bare α-quartz SiO2(0001), closed by siloxane bridges, reaction Hf(NEtMe)4 → Hf(NEtMe)3* + NEtMe* (dissociative adsorption), 1.44 nm² cell
functional: r2SCAN+rVV10
remark: may be largely strain
bond distance of the new Hf-O bond in the product state: 2.01 Å
bond distance of the new N-Si bond in the product state: 1.71 Å

amorphous HfO$_2$ film surface with an areal OH density of 6.7/nm², reaction O-H* + HfCp(NMe2)3 → O-Hf(NMe2)3* + CpH (HfCp(NMe2)3 = (cyclopentadienyl)tris(dimethylamido)hafnium), 1.19 nm² cell
functional: r2SCAN+rVV10
remark: one patch of a glass that a learned potential made; other bonds change too
product-state length of the newly formed Hf–O bond: 1.93 Å

amorphous Al2O3 with 7.2 OH per nm², reaction HfCl4 → HfCl3* + Cl*, 1.11 nm² cell
functional: r2SCAN+rVV10
remark: one patch of a glass that a learned potential made; other bonds change too; the product is barely a minimum; the slab has a lower form
product-state length of the newly formed Hf–O bond: 2.28 Å
product-state length of the newly formed Cl–Al bond: 2.14 Å